DFT results

monoclinic HfS4Sn [C2/m, No. 12] by r2SCAN+D3(BJ) -> lattice constant a 12.11 Å, unit-cell edge length b 3.639 Å, cell parameter along the c axis 6.378 Å
tetragonal FeMg2Rh4Zr [P4/mmm, No. 123] by DFT (PBEsol) -> magnetic moment per atom 0.53 Bohr magnetons per atom